Simulation summary

GaTi4C2 (Cmcm), neutral Ti vacancy (VTi) (14-fold site), 42-atom cell
functional: r²SCAN+SOC
density of states within about 0.4 eV of the Fermi level: 0.504 states/eV per atom

Nb2ZrHfSi2 (I4mm)
functional: r²SCAN+SOC
density of states within about 0.4 eV of the Fermi level: 0.467 states/eV per atom

Ir15SbSi20 (Cm)
functional: SCAN+rVV10
density of states within about 0.4 eV of the Fermi level: 0.191 states/eV per atom

Cu4AuCa (F-43m), neutral Cu vacancy (VCu), 24-atom cell
functional: DFT-PBEsol
density of states within about 0.4 eV of the Fermi level: 0.381 states/eV per atom

Ir3Ni (P4/mmm)
functional: SCAN+rVV10
density of states within about 0.4 eV of the Fermi level: 0.982 states/eV per atom

Zr3Se2 (I4/mmm)
functional: GFN1-xTB (tight binding)
remark: doubtful: it relaxed to a cell whose proportions differ from the given one's by over 8%
density of states within about 0.4 eV of the Fermi level: 3.454 states/eV per atom

AgAuMg2Ba (I4mm), substitutional Y on the Ba site (YBa), 1 in 5
functional: HSEsol
density of states within about 0.4 eV of the Fermi level: 0.466 states/eV per atom

Fe6MgGe6 (P6/mmm), neutral Ge vacancy (VGe) (site 2 of 3), 39-atom cell
functional: DFT (LDA)
density of states within about 0.4 eV of the Fermi level: 0.710 states/eV per atom
spin polarisation near the Fermi level: -27.80 %
net spin moment of the cell: 34.45 μB
largest spin moment on one atom: 2.159 μB